First-principles data

DFT-r2SCAN run on CuPt2W [Pmmm, no. 47] finished: cell parameter a = 2.752 Å, cell parameter along the b axis = 3.867 Å, length of lattice vector c = 5.420 Å, volumetric mass density = 18.35 g/cm³, mean nearest-neighbour distance = 2.707 Å
optB88-vdW run on C5H3ClN2O2 [P1, no. 1], under 2 GPa pressure finished: computed lowest direct bandgap = 2.227 eV
PET-MAD-S 1.6 (machine-learned potential) run on Al2O6W [P-31m, no. 162] finished: B_0 = 256 GPa
DFT-r2SCAN run on ZrV4W [F-43m], at 6 GPa (remark: without LO-TO splitting) finished: ω_max(Γ) = 358 cm-1